Calculated properties

At the transition-state theory on optB88-vdW//r2SCAN+rVV10 level, the reaction [C6H4N3]* + HfCl4 → Cl* + [C6H4N3]HfCl3 at a full inhibitor layer of benzotriazole (bound by benzotriazole + OH* → C6H4N3* + H2O; 2.1 per nm²), less one molecule per cell, on amorphous SiO2 with 4.1 OH per nm² (1.45 nm² cell, gas at 10 Pa) (remark: not checked against measurements; an unconfirmed saddle; one patch of a glass that a learned potential made; the reference layer relaxed to a lower form; the slab has a lower form; with estimated vibrations) shows a log10 of the net rate per site in s⁻¹ at 150 °C, ignoring competing reactions of -7.9, a log10 of the net rate per site in s⁻¹ at 250 °C, ignoring competing reactions of -3.2 and a log10 of the net rate per site in s⁻¹ at 350 °C, ignoring competing reactions of -2.1.
According to HSE06, N on S's site in free-standing monolayer WSSe (Janus 2H) (remark: not checked against measurements) has an E_f (q = 0) relative to N2 gas and α-S of 2.14 eV.
According to binary-encounter-Bethe (BEB) theory on Hartree-Fock orbitals with an ωB97M-V threshold, gaseous InMe2(PH3) (name: dimethyl(phosphine)indium) (remark: not checked against measurements) has a total ionisation cross section σ_ion for 8 eV electrons of 0.559 Å², a total ionisation cross section σ_ion for 10 eV electrons of 1.19 Å², a total ionisation cross section σ_ion for 12 eV electrons of 2.09 Å², a total ionisation cross section σ_ion for 15 eV electrons of 3.64 Å², a total ionisation cross section σ_ion for 20 eV electrons of 7.18 Å² and a total ionisation cross section σ_ion for 30 eV electrons of 11.7 Å².
According to optB88-vdW on rev-vdW-DF2 geometries, an ordered monolayer of the thiol C11H24OS (R-SH → RS* + ½ H2, R = 11-hydroxyundecyl) on bare Ru(0001) surface (remark: not checked against measurements; a small difference, which magnifies errors) has an incremental reaction energy per added molecule (3.97 → 4.54 nm⁻², negative if exothermic) of -3.7 eV and an incremental reaction energy per added molecule (4.54 → 5.29 nm⁻², negative if exothermic) of -2.5 eV.
At the binary-encounter-Bethe (BEB) theory on Hartree-Fock orbitals with an ωB97M-V threshold level, gaseous ZrCp2Cl2 (name: dichlorobis(cyclopentadienyl)zirconium) (remark: not checked against measurements; Hartree-Fock's electronic state may differ from DFT's) shows a maximum total electron ionization cross section σ_max of 30.7 Å² and an electron kinetic energy at the ionisation cross-section peak (E_peak) of 74 eV.
According to r2SCAN + T-matrix and Boltzmann transport, Cd at a substitutional site in diamond (C) (defect charge -2, carrier-phonon scattering not included) (remark: this method missed its lab check on dopants that give free carriers; rough, as it's largely extrapolated to long waves) has a lattice thermal conductivity at 300 K for a defect concentration of 1 × 10²¹ cm⁻³ of 111 W/mK.
At the rev-vdW-DF2 level, N(CH3)3 adlayer on the Al/Sc-terminated Al3Sc(111) surface (cell cross-section 1.16 nm^2) shows a work function at an adsorbate density of 0.9 nm⁻² of 3.68 eV, an average QTAIM (Bader) charge per adsorbate at 0.9 nm⁻² of -0.07 e, a work function at an adsorbate density of 1.7 nm⁻² of 3.19 eV, an average QTAIM (Bader) charge per adsorbate at 1.7 nm⁻² of -0.09 e, a work function at an adsorbate density of 2.6 nm⁻² of 2.84 eV and an average QTAIM (Bader) charge per adsorbate at 2.6 nm⁻² of -0.09 e.
At the HSE06 on r2SCAN geometries level, substitutional Be on the In site at the (10-10) IDB* in InN (P63mc, hexagonal) (net charge -1 e) (remark: not checked against measurements) shows an E_seg at the site nearest the fault plane, negative for binding of -0.148 eV.
According to PBE0-D3(BJ)//ωB97X-D3(BJ), the gas-phase dissociation InMe2(NMe2) → InMe2 + NMe2 (remark: not checked against measurements) has an energy required to break the bond at T = 0 K of 2.54 eV.
According to DD-PBE0 on r2SCAN geometries, molybdenum interstitial in amorphous InGaZnO4 (+5 charge state, average over supercells) (remark: not checked against measurements; a learned potential made the glass; charge or spin leaves the guest in some cells; an electronic state is unsure; a saddle is unconfirmed; a lower path may be missing) has an energy barrier to migrate 10 Å from the most stable site of 6.88 eV.
According to ωB97M-V//ωB97X-D3(BJ), gaseous ReF5 (name: rhenium pentafluoride) has a Re 5d contribution to the orbital occupied by the extra electron at the optimized anion geometry of 66 %, a F 2p contribution to the orbital occupied by the extra electron at the optimized anion geometry of 30 %, a fraction of the relaxed anion's excess-electron orbital outside the occupied free-atom shells of 4 % and a r_rms (added-electron orbital, anion at its optimized geometry) of 1.4 Å.
According to B2GP-PLYP-D3(BJ)//ωB97X-D3(BJ), the gas-phase EI fragmentation pathway WF2Cl4 + e⁻ → WF2Cl3 + Cl⁺ + 2e⁻ (remark: not checked against measurements) has a thermodynamic threshold energy at 0 K of 15.43 eV.